First-principles data

[r2SCAN meta-GGA] Al3Ir (P63/mmc), free-standing 1.6 nm diameter [2-1-10] nanowire, 56 atoms per repeat, as Al42Ir14 (remark: partly reconstructed from the ideal cut; a slightly lower magnetic state may exist): g(EF), electronic density of states per atom at the Fermi level = 0.253 states/(eV atom)
[HSE06 hybrid DFT] AlN, Mg_Al-Mg_Al pair, charge -1, spin 1/2, about Cs symmetry, nucleus: Mg with 4 N at 1.99 to 2.14 Å, part of the defect, 2.14 Å from the atom with the most spin (remark: the isotropic part lacks core polarization): smallest-magnitude principal value of the ²⁵Mg hyperfine tensor = 1.41 MHz, intermediate-magnitude principal value of the ²⁵Mg hyperfine tensor = 6.73 MHz, principal value of A(²⁵Mg) with the greatest magnitude = 6.78 MHz
[r2SCAN+rVV10] pristine Ir(111) slab, band of the rock of CH3 bonded to N (mixed with the antisymmetric N-C stretch of CH3 bonded to N; the 3rd highest in wavenumber of 4 such; 5 modes per cell) at the reacting site after the step Hf(NMe2)4 → Hf(NMe2)3* + NMe2*, in-plane cell area of 1.0 nm² (remark: such values missed their lab check in r2SCAN+rVV10; the product may have lower forms): intensity-weighted average harmonic wavenumber = 1141 cm-1, harmonic freq. (deuterated, H → D) = 944 cm-1
[r2SCAN molecular dynamics] initially bare Cu(111), then modified (added F: 6.1 per nm²), recoil ejection of Cu from the surface, kick along the outward normal to the Cu atom, which has 9 Cu-Cu and 1 Cu-F bonds to the surface and lies 1.44 Å below the highest atom, 0.66 nm² cell at 0 K, one trajectory after a recoil of 5.739 eV (remark: may be off, as the trajectory didn't conserve energy well): surface-normal KE of Cu (t = 14.01 fs) = 5.06 eV, surface-normal KE of Cu (t = 25.89 fs) = 4.13 eV, surface-normal KE of Cu (t = 41.42 fs) = 3.46 eV, surface-normal KE of Cu (t = 58.59 fs) = 2.74 eV, surface-normal KE of Cu (t = 74.61 fs) = 2.15 eV, surface-normal KE of Cu (t = 97.49 fs) = 1.52 eV
[PBEsol on HSE06 geometries] zinc blende BN, O_N-V_N pair, charge +1, spin 1/2, about Cs symmetry, nucleus: N with 4 B at 1.54 to 1.56 Å, 2.54 Å from the atom with the most spin, mean of 2 alike (remark: this charge is never the stable one): ¹⁴N isotropic hyperfine coupling constant = 11.7 MHz, ¹⁴N anisotropic hyperfine constant b (A∥ = a + 2b) = 1.97 MHz, local spin population from Voronoi analysis = 0.033 electrons
[HSE06 hybrid DFT] beryllium- and zirconium-codoped wurtzite GaN, with 4.17% and 4.17% of cation sites occupied, respectively, relaxed lattice parameters and positions (zero stress), one Ga₄₄Be₂Zr₂N₄₈ SQS, no configurational averaging (remark: not checked against measurements): cell length a = 3.189 Å, c-axis length = 5.167 Å
[ωB97X-D3(BJ)] gaseous MnCp(CO)(PH3), name: carbonyl(cyclopentadienyl)(phosphine)manganese (remark: a ground state's spin is unsure): zero point energy (ZPE) = 3.297 eV
[HISS] monoclinic HfO2 (P21/c), N on O's site next to a vacancy of O, on the O site with 4 Hf neighbours at a mean 2.20 Å and the O site with 4 Hf neighbours at a mean 2.20 Å, net spin 0 μB at charge -1 and 1 μB at charge -2, in a metastable form at charge -2 (remark: the pair isn't bound at some charges): mass-weighted lattice relaxation ΔQ between the -1 and -2 charge states = 2.27 amu^½ Å, largest shift in atomic position between the relaxed -1 and -2 charge states = 0.11 Å